Simulation summary

tetragonal MgZrO3 (space group No. 99) by PBEsol0 => computed minimum direct energy gap 4.898 eV
ThCr2Si2-type BaRh2As2 (space group No. 139), uniaxial [100] strain of +2% by PBEsol => computed energy band gap 0.00 eV
Zr5Al2C3 (space group R-3m) by SevenNet-l3i5 (machine-learned potential) (remark: without LO-TO splitting) => highest optical phonon frequency at Γ 594 cm⁻¹
hexagonal CaPt5 (space group No. 191) by r2SCAN => DOS within ~0.2 eV of E_F 0.539 states/eV per atom
orthorhombic InNa3Se2 (space group No. 47), at 2 gigapascals by PBEsol => computed energy band gap 0.00 eV
Sn3CO8 (space group C2) by RPBE => computed energy band gap 1.09 eV
tetragonal FeCo2Ni (space group No. 123) by PBEsol => net magnetic moment μ 1.60 μ_B/atom
monoclinic SnPbGe2P2As2 (space group No. 8) by PBE (remark: doubtful: it includes the strain energy of another functional's geometry) => formation energy 0.08 eV/atom
InGaSe2 (space group R3m) by PBE+D3(BJ) => unit cell dimension a 3.894 Å, unit-cell edge length c 24.34 Å, density ρ 5.338 g/cm³, mean NN distance 2.570 Å
orthorhombic La4BiSb (space group No. 65) by AM05 => DOS within ~0.4 eV of E_F 1.169 states/eV per atom
rhombohedral Ge3Si (space group No. 160), under biaxial strain of +2.4% in the (11-20) plane by GFN1-xTB (tight binding) => E(ε) − E(0) 11.34 meV atom⁻¹, direction-averaged in-plane stress σ_ip (positive for tension) 3.092 GPa
cubic NiSnSe (space group No. 198), under biaxial strain of -3% in the (111) plane by PBE => V/N 18.4 Å³ per atom
orthorhombic WPtNi (space group No. 44) by SevenNet-0 (machine-learned potential) => V/N 14.0 Å³ per atom
Sr2TiNbO6 (space group P4/mmm) by SevenNet-0 (machine-learned potential) => formation energy -2.99 eV/atom
tetragonal Sn2SSe (space group No. 123), in the Cd2SSe lattice by PBEsol => lowest zone-centre optic mode frequency (negative when imaginary) 47.17 cm⁻¹
tetragonal CuIn3As2Se2 (space group No. 115), uniaxial [110] strain of +3% by PBEsol (remark: doubtful) => tension-positive uniaxial stress 1.397 GPa
rhombohedral MoRu11 (space group No. 155) by rVV10 => DOS within ~0.4 eV of E_F 0.908 states/eV per atom
trigonal Zn4As2S (space group No. 156) by SevenNet-0 (machine-learned potential) => formation energy -0.23 eV/atom
monoclinic Zr2NiP (space group No. 11), under biaxial strain of +0.8% in the (001) plane by MACE-MPA-0 (machine-learned potential) => E(ε) − E(0) 1.643 meV atom⁻¹, direction-averaged in-plane stress σ_ip (positive for tension) 1.967 GPa
hexagonal YTe (space group No. 194) by PBEsol => computed energy band gap 0.00 eV [experiment: YTe (Fm-3m): band gap 0 eV (a metal, no gap)]
pyrochlore Bi2Sn2O7, under biaxial strain of +3% in the (001) plane by PET-OMat-S (machine-learned potential) => V/N 14.6 Å³ per atom
SnPN3 (space group Amm2) by LDA => formation energy -0.39 eV/atom
rhombohedral PbCdS2 (space group No. 160), at 2 gigapascals by PBE => computed minimum direct energy gap 1.466 eV
monoclinic GeSiO4 (space group No. 5) by SevenNet-0+D3(BJ) (machine-learned potential) => formation energy -2.24 eV/atom
hexagonal WO3 (space group No. 191) by WC => formation energy -2.22 eV/atom [experiment: WO3 (P21/c): formation enthalpy -841 kJ/mol (298 K)]
cubic Ga4SbAs3 (space group No. 215) by PET-OMat-S (machine-learned potential) => Vickers hardness H_V from an empirical formula 5.306 GPa, polycrystalline longitudinal sound velocity 4.441 km s⁻¹, transverse wave speed c_T in a polycrystalline solid 2.620 km s⁻¹, θ_D from elastic constants 294.2 K
hexagonal VNb5N6 (space group No. 187) by PET-OMat-S (machine-learned potential) => lowest zone-centre optic mode frequency (negative when imaginary) 76.80 cm⁻¹
Hf4ZrS2Se8 (space group P-3m1), at 1.5 GPa by HSE06@PBE => computed minimum direct energy gap 2.046 eV
ScSbS3, 2D slab by HSE06 (remark: doubtful) => CBM depth below vacuum 3.86 eV
InGaZnO4 (space group R3m), +2.4% biaxial strain in the (0001) plane, other dimensions held by PBE => E(ε) − E(0) 13.90 meV atom⁻¹, direction-averaged in-plane stress σ_ip (positive for tension) 7.094 GPa
rhombohedral Mn4O3S3 (space group No. 155), under biaxial strain of +1.5% in the (0001) plane by MACE-MPA-0 (machine-learned potential) => E(ε) − E(0) 2.807 meV atom⁻¹, direction-averaged in-plane stress σ_ip (positive for tension) 1.928 GPa
CdTe (space group P6222) by PET-MAD-S 1.6+D3(BJ) (machine-learned potential) => Voigt–Reuss–Hill shear modulus 16.92 GPa, VRH Young's modulus 45.13 GPa, ν_H 0.334, polycrystalline longitudinal sound velocity 3.232 km s⁻¹, transverse wave speed c_T in a polycrystalline solid 1.615 km s⁻¹, θ_D from elastic constants 172.2 K [experiment: CdTe (F-43m): shear modulus 13.9 GPa (polycrystal), Poisson's ratio 0.4; CdTe (phase not stated): Debye temperature 158 K (low-temperature limit); CdTe (zincblende, F-43m): Young's modulus 37 GPa, longitudinal speed of sound 3.4 km/s (300 K), transverse speed of sound 1.7 km/s (300 K)]